| Formula | Space group | System | Functional | Remark | Result |
|---|---|---|---|---|---|
| Ir(111)-(2×2) with 0.25 ML of O in fcc sites | - | Cl atom (bonded to Ir of the surface) of reacted Si2Cl6 (split into Cl2Si (on Ir and O), Cl3OSi (with O from the slab, on Ir) and Cl (on Ir)), surface coverage 0.98 nm⁻² | RPBE ΔSCF on r²SCAN+rVV10 geometries | not checked against measurements; other products may be lower | core-level Cl 2p3/2 binding-energy shift (relative to Cl bonded to Si in gaseous Si2Cl6, after adding the adsorbate-free surface's work function) -3.79 eV |
| orthorhombic KHg2 | Imma, orthorhombic | structure optimized with r2SCAN, axes chosen so that c > b > a | r²SCAN + spin-orbit coupling | - | ballistic conductance per area (across the (111) plane) 0.394 ×10¹⁵ S/m² |
| amorphous InGaZnO4 of low density (5.53 g/cm³) | - | O atom (bonded to 1 In and 2 Ga; 3.15 Å from the defect) at an O vacancy (charge +2; the missing O was bonded to 2 In and 1 Ga; nearest metals In at 2.5 Å, Ga at 3.0 Å, In at 3.0 Å, Zn at 3.1 Å and In at 3.3 Å) | HSE06 on r²SCAN geometries | such values missed their lab check; a learned potential made the glass; the sign means little, as η is near 1 | quadrupole coupling C_Q of ¹⁷O 4.49 MHz |
| gas-phase reaction ZrCp(NMe2)3 → Zr(NMe2)3 + Cp | - | - | a collision-limit estimate on r²SCAN-D4//PBE0-D3(BJ) | not checked against measurements | log10 of an upper bound on the high-pressure rate constant in s⁻¹ (200 °C) -21.4; log10 of an upper bound on the high-pressure rate constant in s⁻¹ (300 °C) -14.2; log10 of an upper bound on the high-pressure rate constant in s⁻¹ (400 °C) -9.1 |
| H interstitial near the amorphous Al2O3/amorphous InGaZnO4 interface | - | amorphous Al2O3 layer, 5.2 Å away from interface 2, bonded to 1 oxygen when the charge is +1 and to 3 aluminum when it is -1 | HSE06 | one site in one model; a metastable level; its depth differs with its charge; this method missed its lab check | transition level above valence band of amorphous InGaZnO4 (0/-1) 2.15 eV; transition level below conduction band of amorphous InGaZnO4 (0/-1) 0.48 eV; transition level above valence band of amorphous Al2O3 (0/-1) 1.83 eV; transition level below conduction band of amorphous Al2O3 (0/-1) 3.60 eV |
| Ta in place of Li at the 180° domain wall on (11-20) in R3c LiTaO3 | - | the Y wall, charge +4, defect at (0.25, 0.25, 0.25) of the non-polar parent's rhombohedral cell, one defect per 81 Å² of wall | r²SCAN on r²SCAN+rVV10 geometries | not checked against measurements | barrier for the same area of wall without the defect 0.116 eV |
| SiH2CH2CHCH2* → SiHCH2CHCH2* + H* on Co/Si-terminated CoSi2(110) | - | - | RPBE//rev-vdW-DF2 | not checked against measurements; the surface itself rearranges | reaction energy (each species adsorbed separately) 0.00 eV |
| the reaction CoCl2* + SiH3* → CoCl* + SiH3Cl* on Co(0001) | - | - | harmonic transition-state theory on rev-vdW-DF2 | this method missed its lab check on barriers; no saddle was found on the path; a reactant or product has no intact minimum | log10 of the forward rate constant in s⁻¹ (200 °C, per site at unit coverages) -11.3; log10 of the forward rate constant in s⁻¹ (300 °C, per site at unit coverages) -6.5; log10 of the forward rate constant in s⁻¹ (400 °C, per site at unit coverages) -3.1 |
| tetragonal Al3Ta | I4/mmm, tetragonal | tetragonal D0_22, Al excess of 0.2 at.% | PBEsol + dilute-defect thermodynamics | the same calculation in r2SCAN missed its lab check on diffusion in compounds; a lower path may exist | effective activation energy at 300 °C of diffusion by the divacancy, formation plus migration (along c) 5.35 eV |
| amorphous phase of In-Ga-Zn-O with 2:1:2 cation stoichiometry | - | O atom (of those within 4 Å) whose 1s level changes most at an O vacancy (charge 0) | HSE06 ΔSCF on r²SCAN geometries | not checked against measurements; a learned potential made the glass; some sites may ionize in a larger cell | core-level O 1s binding-energy shift (relative to its element's mean in the defect-free film, mean over 16 sites) 0.00 eV; core-level O 1s binding-energy shift (relative to its element's mean in the defect-free film, lowest of 16 sites) -0.53 eV; core-level O 1s binding-energy shift (relative to its element's mean in the defect-free film, highest of 16 sites) 0.50 eV; scatter (1σ) of the core-level O 1s binding-energy shift (over 16 sites) 0.29 eV; core-level O 1s binding-energy shift (relative to its element's mean in the defect-free film, mean over the 4 sites where it's bonded to 2 Ga and 1 Zn) 0.12 eV; core-level O 1s binding-energy shift (relative to its element's mean in the defect-free film, mean over the 4 sites where it's bonded to 2 In and 2 Zn) 0.06 eV |
| splitting of surface-bound Mo(NH2)F3 into surface-bound Mo(NH2)F2 and one fluorine adatom on the (001) face of beta-Mo2N terminated by molybdenum and nitrogen | - | - | harmonic transition-state theory on RPBE//rev-vdW-DF2 | an earlier saddle may be higher | log10 of the forward rate constant in s⁻¹ (200 °C) 5.1; log10 of the forward rate constant in s⁻¹ (300 °C) 6.6; log10 of the forward rate constant in s⁻¹ (400 °C) 7.6; log10 of the backward rate constant in s⁻¹ (300 °C, per site at unit coverages) 7.6 |
| the gas-phase reaction GeCl3(OH) → GeCl2(OH) + Cl | - | - | a collision-limit estimate on r²SCAN-D4//PBE0-D3(BJ) | not checked against measurements | log10 of an upper bound on the high-pressure rate constant in s⁻¹ (200 °C) -23.3; log10 of an upper bound on the high-pressure rate constant in s⁻¹ (300 °C) -16.2; log10 of an upper bound on the high-pressure rate constant in s⁻¹ (400 °C) -11.2 |
| Si0.5Ge0.5(100)-(2×1), with one H on each dimer atom | - | etch step (*Ge)2(*SiH)GeH + HF(g) → (*Ge)2(*SiH)GeF + H2(g) (HF replacing H), 1.22 nm² cell | RPBE//r²SCAN+rVV10 | not checked against measurements; one random arrangement of the alloy | adsorption energy before reaction (negative if bound) 0.03 eV; reaction energy (from the separated reactants to the separated products) -0.32 eV; reaction energy (from the separated reactants to the adsorbed products, before desorption) -0.27 eV; desorption energy of the gaseous product -0.04 eV |
| bare tetragonal SrTiO3(001), TiO2-ended | - | etch step *OH + *OH → *O + H2O(g) (H2O forming from OH and a neighbouring OH; once the site has reacted with 2 HBr), 1.21 nm² cell | r²SCAN+rVV10 | not checked against measurements; a better way to the gas may need less | desorption energy of the gaseous product 1.35 eV |
| polar orthorhombic ZrO2 with Ge substituting for 6.25% of the cations | - | Zr30Ge2O64 SQS (one configuration), (111) film strained biaxially by 0%, collective polarization reversal with role reversal of polar and spacer layers | PBEsol | not checked against measurements | switching barrier 18.2 meV per formula unit; energy of the reversed state relative to the start, with the dopants left in place 0.0 meV per formula unit; spontaneous polarization (half the charge switched along c) 45.1 μC/cm² |
| OH-terminated a-MoO3 (4.1 OH/nm²) as a model for molybdenum native oxide | - | reaction O-H* + MoOCl4 → O-MoCl4(OH)*, A = 1.46 nm² per cell | rev-vdW-DF2//r²SCAN+rVV10 | r2SCAN+rVV10 missed its lab check on barriers; from a constrained structure, not a true saddle; one patch of a glass that a learned potential made | activation barrier (from the adsorbed state) 1.15 eV; transition-state energy (relative to the separated reactants) 0.37 eV |
| oxidative addition reaction Ir(acac)(g) + SiH2Cl2(g) → Ir(SiH2Cl)(acac)Cl(g) | - | acac: acetylacetonate | r²SCAN-D4//ωB97X-D3(BJ) | the same calculation in ωB97M-V missed its lab check on transition metals' reaction enthalpies | reaction enthalpy at 298 K -257.1 kJ/mol |
| α-cristobalite SiO2(101) with a single-silanol density of 4.9 nm⁻² | - | band of the twist of CH2 bonded to C and Si (mixed with the rock of CH3 bonded to C; the higher in wavenumber of 2 such; one mode per cell) at the reacting site after the step O-H* + Si(nPr)Cl3 → O-Si(nPr)Cl2* + HCl, in-plane cell area of 1.6 nm² | r²SCAN+rVV10 | the product may have lower forms | share of the named motion in the band 37 % |
| the reaction Al(CH3CH(CH2)CH3)2* → Al(CH3CH(CH2)CH3)* + CH3CH(CH2)CH3* on Al/Sc-terminated Al3Sc(111) | - | - | RPBE//rev-vdW-DF2 | this method puts whole depositions too far uphill | reaction energy (each species adsorbed separately) 0.14 eV |
| an isolated pair of neutral Ar and Hf atoms | - | lowest electronic state found, spin-unrestricted | scalar-relativistic r²SCAN | spin-contaminated, so the true ground state's may differ | net number of unpaired spins (1.1 Å apart) 0.00; net number of unpaired spins (1.2 Å apart) 0.00; net number of unpaired spins (1.3 Å apart) 0.00; net number of unpaired spins (1.4 Å apart) 0.00; net number of unpaired spins (1.5 Å apart) 0.00; net number of unpaired spins (2 Å apart) 2 |
| wz-CoO(0001) with 5.7 bridging OH nm⁻², as a model of the native oxide on cobalt | - | reaction [C2H3O2]* + MoO2Cl2 → Cl* + [C2H3O2]MoO2Cl* at a full inhibitor layer of acetic acid (bound by AcOH + OH* → C2H3O2* + H2O; 5.7 per nm²), 1.40 nm² supercell, gas pressure 10 Pa | transition-state theory on optB88-vdW//r²SCAN+rVV10 | not checked against measurements; from a constrained structure, not a true saddle; in the adsorbed product the ligand only bridges to the surface; its electronic state is in doubt; the product can fall back, so it assumes a further step that takes 1 s; this method nearly closes the oxide's gap; with estimated vibrations | log10 of the net rate per site in s⁻¹, ignoring competing reactions (250 °C) -5.9; log10 of the net rate per site in s⁻¹, ignoring competing reactions (400 °C) -7.5; log10 of the net rate per site in s⁻¹, ignoring competing reactions (550 °C) -8.5 |
| Al(CH3)3Cl on the (0001) surface of ruthenium | - | - | rev-vdW-DF2 | this method missed its lab check; a bond is so stretched that an adsorbate may be little more than its pieces; some starts fell apart, so it may be short-lived | formation energy (against Al(s), CH4(g), HCl(g) and H2(g)) -1.87 eV |
| the reaction Al(N(CH3)3)* → Al* + N(CH3)3* on Al/Ir-terminated IrAl(110) | - | - | optB88-vdW//rev-vdW-DF2 | the same calculation in rev-vdW-DF2 missed its lab check | activation barrier from the adsorbed reactant 1.10 eV |
| surface-bound SiClF on PtSi (011) in the b < a < c axis setting, Si-terminated | - | - | r²SCAN+rVV10//rev-vdW-DF2 | the same calculation in rev-vdW-DF2 missed its lab check | formation energy (against HF(g), SiH4(g), HCl(g) and H2(g)) -2.74 eV |